## Mg2SiO4 [Pbam, no. 55]
PBE+D3 results
remark: doubtful: it includes the strain energy of another functional's geometry
formation energy: -2.75 eV/atom
expt.: Mg2SiO4 (Pnma): formation enthalpy -2174 kJ/mol (298 K)

## PbMgFeH6 [F-43m, no. 216]
GGA-PBEsol results
hole mass (harmonic mean over directions): 2.593 m_e